{"formula": "amorphous SiO2 with 4.1 OH per nm²", "case": "reaction O-H* + Ru(C6H6)(chd) → O-Ru(C6H6)(chd·H)* (Ru(C6H6)(chd) = (benzene)(1,3-cyclohexadiene)ruthenium) at a full inhibitor layer of acetic acid (bound by AcOH + OH* → C2H3O2* + H2O; 3.4 per nm²), less one molecule per cell,, 1.45 nm² cell", "xc": "optB88-vdW//r2SCAN+rVV10", "remark": "not checked against measurements; a spectator ligand has slipped on or left its metal; one patch of a glass that a learned potential made; the slab has a lower form", "reaction energy (from the separated reactants to the adsorbed products) [eV]": -0.12}
{"formula": "gas-phase reaction MoCl5 + cyclo[OSiH2OSiH2OSiH2] → Mo(OSiH2OSiH2OSiH2Cl)Cl4", "case": "second reactant: a molecular model of a siloxane ring of three Si; surface modeled: silica", "xc": "ωB97M-V//ωB97X-D3(BJ)", "remark": "not checked against measurements; the new group bends back onto the metal, which a surface may not allow; the bond is only partly broken in the product", "reaction enthalpy at 298 K [kJ/mol]": -52.9, "Gibbs energy of reaction at 100 °C and 1 bar [kJ/mol]": 11.8, "Gibbs energy of reaction at 200 °C and 1 bar [kJ/mol]": 29.0, "Gibbs energy of reaction at 300 °C and 1 bar [kJ/mol]": 46.0, "Gibbs energy of reaction at 400 °C and 1 bar [kJ/mol]": 62.7}
{"formula": "Zn-O cleavage step in wet etching of In, Ga, Zn or Sn oxide (e.g. IGZO or ITO) with aqueous HBr (cluster model Zn(OH)(H2O)2-OZn(OH)(H2O)2)", "case": "via initial addition of the incoming ligand to the metal, 1 M etchant as a preformed complex, 3 added explicit waters", "xc": "ωB97M-V/C-PCM//B3LYP-D4", "remark": "this method missed its lab check; the change with temperature is unreliable; the metal has fewer neighbors than in many solids, so may react far more easily than its film; the metal may hold too few waters; ωB97M-V's barriers on metals are below measured ones; forms with a further bridge, which can be much lower, were left out", "log10 of the Eyring rate per bond in s⁻¹ (80 °C, 1 mol/L of preassociated etchant)": 8.5}
{"formula": "vapor-phase conversion of MoO3 and CO to MoO2 and CO2 via oxygen transfer", "xc": "CCSD(T)//ωB97X-D3(BJ)", "remark": "the same calculation in ωB97M-V missed its lab check on activation energies; its basis overbinds saddles with such heavy atoms, so the barrier is probably too low", "activation enthalpy at 298 K (from separated reactants, triplet path) [kJ/mol]": 167.3}
{"formula": "the reactant complex of the gas-phase protolysis InF3 + HCl → InClF2 + HF", "case": "singlet", "xc": "ωB97X-D3(BJ)", "In-F distance (bond that the reaction breaks) [Å]": 1.96, "In-F Mayer bond order (bond that the reaction breaks)": 0.77, "H-Cl distance (bond that the reaction breaks) [Å]": 1.30, "H-Cl Mayer bond order (bond that the reaction breaks)": 0.91, "In-Cl distance (bond that the reaction forms) [Å]": 2.67, "In-Cl Mayer bond order (bond that the reaction forms)": 0.35}
{"formula": "non-crystalline InGaZnO4 formed by cooling at 270 kelvin per picosecond", "case": "O atom (bonded to 2 In, 1 Ga and 1 Zn; to 2 In and 1 Zn without the defect; 3.31 Å from the defect) at interstitial H (charge -1; as a hydroxyl; nearest metals Zn at 2.4 Å, Zn at 2.4 Å, In at 2.5 Å, Ga at 2.6 Å and In at 2.6 Å)", "xc": "r2SCAN", "remark": "not checked against measurements; a learned potential made the glass; metals trap two of the electrons, and in HSE06 such forms are almost never as stable as charge +1; without the cell's charged background, about 0.2 eV higher per unit of positive charge; with the core hole its sign may differ", "initial-state O 1s binding-energy shift (relative to its element's mean in the defect-free film) [eV]": 0.27, "initial-state O 1s binding-energy shift (relative to the same atom without the defect) [eV]": 0.39}
{"formula": "gaseous Mo(NtBu)2(NH2)", "case": "name: amidobis(tert-butylimido)molybdenum", "xc": "ωB97X-D3(BJ)", "shortest Mo-N distance (center to ligand) [Å]": 1.731, "longest Mo-N distance (center to ligand) [Å]": 1.965, "smallest N-Mo-N angle [degrees]": 116, "largest N-Mo-N angle [degrees]": 118}
{"formula": "GaN(0001) with a 3:4 ratio of adsorbed F to top-layer Ga", "case": "surface Ga atom (bonded to 3 N and F; 1.8 Å below the surface's top heavy atom; one of 6 alike)", "xc": "r2SCAN+rVV10", "remark": "the slab has an unscreened polarization field", "shortest bond length Ga-N [Å]": 1.91, "longest bond length Ga-N [Å]": 1.95, "bond length Ga-F [Å]": 1.95}
{"formula": "hafnium oxide", "sg": "Pca21, orthorhombic", "case": "interstitial H (H_i) diffusion, path: the lowest for long-range travel along one line, charge -1", "xc": "r2SCAN", "remark": "not checked against measurements", "lowest principal value of the saddle's elastic dipole less the ground state's orientation average (positive if it expands the crystal) [eV]": -14.3, "middle principal value of the saddle's elastic dipole less the ground state's orientation average (positive if it expands the crystal) [eV]": -2.0, "highest principal value of the saddle's elastic dipole less the ground state's orientation average (positive if it expands the crystal) [eV]": 6.8}
{"formula": "wz-AlN:Ca,Sn with 4.17% Ca and 4.17% Sn as percentages of all cation sites", "case": "zero stress, one Al44Ca2Sn2N48 special quasirandom structure (SQS)", "xc": "r2SCAN+rVV10", "mean Born effective charge of Al (perpendicular to c) [e]": 2.54, "mean Born effective charge of Al (along c) [e]": 2.69, "mean Born effective charge of Ca (perpendicular to c) [e]": 2.15, "mean Born effective charge of Ca (along c) [e]": 2.20, "mean Born effective charge of Sn (perpendicular to c) [e]": 3.15, "mean Born effective charge of Sn (along c) [e]": 3.48}
{"formula": "dissociation of adsorbed Si2H6 into adsorbed SiH3SiH2 and H on O-precovered Mo(110) (8.0 O atoms per nm²)", "case": "surface cell area 1.12 nm²", "xc": "harmonic transition-state theory on RPBE//rev-vdW-DF2", "remark": "the layer rearranges into a higher form than its reference, and a lower one may exist; an adsorbate has partly split; an adsorbed state may be short-lived; it may split as it lands", "log10 of the forward rate constant in s⁻¹ (200 °C)": 12.6, "log10 of the forward rate constant in s⁻¹ (300 °C)": 12.6, "log10 of the forward rate constant in s⁻¹ (400 °C)": 12.7}
{"formula": "Cl-covered Si(001)-2×1", "case": "reaction GeCl2(g) + Cl* → GeCl3* (insertion in a surface bond) at a surface Ge atom next to Ge, 2.36 nm² cell", "xc": "transition-state theory on ωB97M-V//r2SCAN+rVV10 with a CCSD(T) cluster correction", "remark": "not checked against measurements", "log10 of the rate of crossing the barrier in s⁻¹ (from the gas at 1 Torr, per free site, 400 °C)": -2.9, "log10 of the rate of crossing the barrier in s⁻¹ (from the gas at 1 Torr, per free site, 600 °C)": -2.0, "log10 of the rate of crossing the barrier in s⁻¹ (from the gas at 1 Torr, per free site, 800 °C)": -1.3, "log10 of the rate of crossing the barrier in s⁻¹ (from the gas at 1 Torr, per free site, 1000 °C)": -0.9, "log10 of the rate constant of crossing the barrier in s⁻¹ (from the adsorbed state, 400 °C)": 5.8, "log10 of the rate constant of crossing the barrier in s⁻¹ (from the adsorbed state, 600 °C)": 7.1}
{"formula": "bare Cu(111) slab", "case": "reaction Hf(NMe2)4 → C8H23HfN4* + H* (by C-H scission; Hf(NMe2)4 = tetrakis(dimethylamido)hafnium) at a full inhibitor layer of methanesulfonic acid (bound by MeSO3H → CH3SO3* + ½ H2; 5.4 per nm²), less one molecule per cell,, 1.48 nm² supercell", "xc": "rev-vdW-DF2//r2SCAN+rVV10", "remark": "not checked against measurements; an unconfirmed saddle; the inhibitors move aside, over an unknown barrier; the reference layer relaxed to a lower form", "transition-state energy (relative to the separated reactants) [eV]": -0.65, "activation barrier (from the adsorbed state) [eV]": 0.44}
{"formula": "diamond cubic Si", "sg": "Fd-3m", "case": "interstitial Mo, in its lowest form at each charge", "xc": "r2SCAN", "relaxation volume (charge +1, Fermi level at the valence band top) [Å³]": 5.0, "relaxation volume (charge +1, Fermi level at the conduction band bottom) [Å³]": 2.2, "slope of the formation energy with tensile biaxial strain in the (001) plane (charge +1, Fermi level at the valence band top) [meV/%]": -38, "slope of the formation energy with tensile strain under uniaxial stress along [110] (charge +1, Fermi level at the valence band top, minimum over orientations) [meV/%]": -19, "slope of the formation energy with tensile strain under uniaxial stress along [110] (charge +1, Fermi level at the valence band top, maximum over orientations) [meV/%]": -17}
{"formula": "reactant complex of the gas-phase oxidative addition Mo(CH2CHCH2)Cp(CO) + Si2H6 → Mo(CH2CHCH2)(SiH3)2Cp(CO)", "case": "S = 0", "xc": "ωB97X-D3(BJ)", "entropy at 298 K and 1 bar relative to the separated reactants [J/(mol K)]": -176.0, "Mo-H distance (additional bond between the two reactants) [Å]": 1.70, "Mo-H Mayer bond order (additional bond between the two reactants)": 0.56, "C-Si distance (additional bond between the two reactants) [Å]": 2.57, "C-Si Mayer bond order (additional bond between the two reactants)": 0.15, "total Hirshfeld charge on the first reactant's atoms [e]": 0.20}
{"formula": "gaseous Mo(EtCp)(CO)2", "case": "name: dicarbonyl(ethylcyclopentadienyl)molybdenum", "xc": "r2SCAN-D4//ωB97X-D3(BJ)", "vertical ionization energy [eV]": 7.05}
{"formula": "XeF2 adsorbed on bare Cu2O(111)", "case": "coverage 0.81 per nm², reacted: split into Xe (on Cu) and 2 × F (on Cu), 2 Xe-F bonds opened", "xc": "r2SCAN+rVV10", "remark": "not checked against measurements; the gap nearly closes, so it's sensitive to the cell and method; distant slab atoms move, so it may depend on the cell's size; the surface is metastable, as it has a lower form", "reactive adsorption energy from the gas (negative if exothermic) [eV]": -5.44}
{"formula": "Al/Rh-terminated RhAl(110) with one Al atom 4.3 Å below the surface replaced by In", "xc": "rev-vdW-DF2", "remark": "this method missed its lab check on pure metals", "substitution energy (In taken from gaseous InH3 minus 3/2 H2, Al returned to solid Al) [eV]": -0.12}
{"formula": "reaction of the OH⁻ anion with WO2(OH)–OWO2OH (model compound for WO3) that cleaves the W–O linkage in water", "case": "2 extra explicit H2O, [etchant] = 1 M, hydrolysis pathway", "xc": "ωB97M-V/C-PCM//B3LYP-D4", "remark": "this method missed its lab check; includes the metal's uptake of water; the metal may hold too few waters; forms with a further bridge, which can be much lower, were left out", "Gibbs energy of the reactant complex relative to the separated reactants (25 °C) [kJ/mol]": -128.6, "Gibbs energy of the transition state relative to the separated reactants (W-O breaks, 25 °C) [kJ/mol]": -134.2, "Gibbs energy of the product complex relative to the separated reactants (25 °C) [kJ/mol]": -131.3}
{"formula": "Cl atom transfer from adsorbed AlCl4 to the Al-terminated Al3Ta(110) surface, leaving AlCl3*", "xc": "rev-vdW-DF2", "Al-Cl distance in the transition state (breaking bond) [Å]": 2.99, "magnitude of the transition state's imaginary frequency (rigid slab) [cm-1]": 50, "net Bader charge on the adsorbate in the transition state [e]": -1.90, "zero-point correction to the forward barrier [eV]": 0.00}
{"formula": "an isolated pair of neutral Kr and Ba atoms", "case": "lowest electronic state found, classical scattering by the repulsive part of the potential, by centre-of-mass energy", "xc": "scalar-relativistic PBE0", "remark": "not checked against measurements", "momentum-transfer cross section (at 100 eV) [Å²]": 6.03, "momentum-transfer cross section (at 300 eV) [Å²]": 3.56, "momentum-transfer cross section (at 1000 eV) [Å²]": 1.87, "momentum-transfer cross section (at 3000 eV) [Å²]": 0.981}
{"formula": "SiGe (F-43m) with Bi on 3.12% of the Ge sites (7.3×10²⁰ cm⁻³)", "case": "ordered alloy, periodic array of neutral dopants, at the undoped r2SCAN lattice, no spin-orbit coupling", "xc": "LAK on r2SCAN geometries", "remark": "the same calculation in HSE06 missed its lab check; the mass is rough, as the band is strongly mixed", "optical effective mass of the electrons [m_e]": 0.373, "unscreened plasma energy [eV]": 1.65}
{"formula": "gas-phase reaction TiCl3(SH) → TiCl3 + SH", "xc": "ωB97M(2)//PBE0-D3(BJ)", "remark": "not checked against measurements", "bond dissociation enthalpy at 298 K [kJ/mol]": 277.9}
{"formula": "a shorted capacitor of polar (Pca21) Hf0.5Zr0.5O2 (001) between Mo(110) electrodes", "case": "8 cation planes thick, ordered alloy, bcc Mo strained to fit the film, abrupt single-domain model, polarization counted from cubic fluorite, with 1/2 O added and 1/2 H added for each outermost cation at its top interface, polarized toward the top interface", "xc": "RPBE on r2SCAN+rVV10 geometries", "remark": "not checked against measurements; includes any change in the interface's reconstruction", "energy change from the stoichiometric interface (relative to O2 and H2 at 0 K, uncorrected) [eV per OH added]": -3.55}
{"formula": "silver cluster containing 3 atoms, supported on tungsten(110)", "case": "most favorable lying-down configuration", "xc": "r2SCAN+rVV10", "shortest Ag-Ag distance within the cluster [Å]": 2.90, "shortest distance to a surface W atom [Å]": 2.70, "net Bader charge on the cluster [e]": -0.57, "net Hirshfeld spin moment on the cluster [μB]": 0.0, "adhesion energy against the free cluster frozen in this shape (positive if bound) [eV]": 7.21}
{"formula": "(001) surface of SnF4", "case": "reaction Sn* + F* + SiH4(g) → SnH* + SiH3F(g) at a top Sn atom (originally bonded to 6 F), 1.65 nm² surface cell", "xc": "r2SCAN+rVV10", "remark": "not checked against measurements; a state may be metastable", "reaction energy of the ligand's uptake [eV]": -0.96}
{"formula": "polar orthorhombic (Pca21) HfO2 with Ce on 18.8% of the cation sites", "case": "stress-free, one quasi-random Hf26Ce6O64 cell, uniform polarization reversal with the polar and spacer layers swapping roles", "xc": "r2SCAN", "remark": "not checked against measurements; another path to the same state is lower", "switching barrier [meV per formula unit]": 49.8}
{"formula": "Cl atom transfer from adsorbed AlHCl to the Al-terminated RuAl(100) surface, leaving AlH*", "xc": "harmonic transition-state theory on RPBE//rev-vdW-DF2", "log10 of the forward rate constant in s⁻¹ (200 °C)": 7.7, "log10 of the forward rate constant in s⁻¹ (300 °C)": 8.6, "log10 of the forward rate constant in s⁻¹ (400 °C)": 9.2, "log10 of the backward rate constant in s⁻¹ (300 °C, per site at unit coverages)": 8.3}
{"formula": "amorphous Ta2O5 surface with an OH density of 4.7 nm⁻²", "case": "tetrakis(dimethylamido)hafnium adsorbed on a full inhibitor layer of aniline (bound by aniline + OH* → C6H6N* + H2O; 3.9 per nm²), 1.27 nm² supercell", "xc": "transition-state theory on optB88-vdW//r2SCAN+rVV10", "remark": "not checked against measurements; one patch of a glass that a learned potential made; the slab has a lower form; with estimated vibrations", "Arrhenius activation energy of molecular desorption (250 °C) [eV]": 0.89, "log10 of the rate constant of molecular desorption in s⁻¹ (150 °C)": 8.5, "log10 of the rate constant of molecular desorption in s⁻¹ (250 °C)": 10.5, "log10 of the rate constant of molecular desorption in s⁻¹ (350 °C)": 11.9}
{"formula": "sapphire (alumina)", "case": "P substituting for O, μ_tot(q = +3) = 0 μB, μ_tot(q = +2) = 1 μB, q = +3 in a metastable atomic configuration", "xc": "r2SCAN", "remark": "it has rearranged away from the named sites; one charge is never the lowest (negative U); such energies were too low in their lab check", "vertical emission energy if radiative (electron capture at charge +3) [eV]": 2.32, "vertical photoionization energy (electron release from charge +2) [eV]": 7.08, "vertical emission energy if radiative (hole capture at charge +2) [eV]": 0.07, "vertical photoionization energy (hole release from charge +3) [eV]": 4.83}
{"formula": "dissociation of MgClI into MgCl and I in the gas phase", "xc": "PBE0-D3(BJ)//ωB97X-D3(BJ)", "remark": "not checked against measurements", "bond dissociation energy at 0 K [eV]": 3.32}
{"formula": "zinc-blende CdS", "sg": "F-43m", "case": "C on Cd's site, in the growth that favours it most, with chemical potentials relative to the elements of 0 eV for C and -1.61 eV for Cd", "xc": "r2SCAN with HSE06 band edges", "remark": "not checked against measurements", "formation energy with Fermi level at valence band top (charge +2) [eV]": 2.01, "formation energy with Fermi level at valence band top (charge +1) [eV]": 3.05, "formation energy with Fermi level at valence band top (charge 0) [eV]": 4.70, "formation energy with Fermi level at valence band top (charge -1) [eV]": 6.99, "formation energy with Fermi level at valence band top (charge -2) [eV]": 9.58, "formation energy with Fermi level in mid gap [eV]": 4.10}